Simulation summary

polar orthorhombic (Pca21) Hf0.5Zr0.5O2 with Ca on 6.25% of the cation sites and compensating vacancies on 3.12% of the O sites, stress-free, one quasi-random Hf15Zr15Ca2O62 cell, uniform polarization reversal through the tetragonal structure | DFT-LDA (remark: not checked against measurements; the tetragonal structure is distorted) | energy barrier for polarization reversal 39.7 meV per formula unit | E_reversed − E_initial (dopants fixed in place) 36.5 meV per formula unit | spontaneous polarisation along c, taken as half the switched charge 45.4 μC cm⁻²
wurtzite AlN with Mg on 16.7% of the cation sites and V on 8.33% of the cation sites, stress-free, one quasi-random Al36Mg8V4N48 cell, lowest unconstrained path found for polarization reversal in 48 formula units | DFT (PBEsol) (remark: not checked against measurements) | energy barrier for polarization reversal 79.1 meV per formula unit
w-AlN, (0001) film at +1% biaxial strain, lowest unconstrained path found for polarization reversal in 48 formula units | DFT (PBEsol) (remark: not checked against measurements) | energy barrier for polarization reversal 89.2 meV per formula unit
wurtzite AlN doped with 25% Sc on the cation sites, stress-free, one quasi-random Al36Sc12N48 cell, lowest unconstrained path found for polarization reversal in 48 formula units | HSE06 on r2SCAN+rVV10 geometries (remark: not checked against measurements) | energy barrier for polarization reversal 72.3 meV per formula unit